Simulation summary

HSE06+D3(BJ) predicts that monoclinic Mo3TaSeS5Te2 in Cm (remark: doubtful: it includes the strain energy of another functional's geometry) has an excess enthalpy over a mechanical mixture of Cm TaMo3Se6Te2 and Cm TaMo3S6Te2 of -7.700 meV per atom.